TaNbS2Se2, sheet by PBE -> work function 4.93 eV
MnCuSSe, two-dimensional (2D) nanosheet by LDA (remark: not the ground state; doubtful) -> work function 5.05 eV
ordered ReS1.5Se0.5, two-dimensional (2D) nanosheet, on the lattice of W2S3Se by PBE (remark: doubtful) -> work function 4.83 eV
NiTe, two-dimensional (2D) nanosheet, +3.6% biaxial strain in its plane by LDA -> work function 4.53 eV
HfSTe, two-dimensional (2D) nanosheet by MS2 (remark: doubtful) -> work function 4.70 eV
YInNb2S4Se4, two-dimensional (2D) nanosheet by PW91 (remark: doubtful) -> work function 5.55 eV
MoTiSe4, two-dimensional (2D) nanosheet by revPBE -> work function 4.86 eV
ordered SnSe1.5Te0.5, two-dimensional (2D) nanosheet, on the lattice of W2Se3Te by rSCAN (remark: doubtful) -> work function 5.25 eV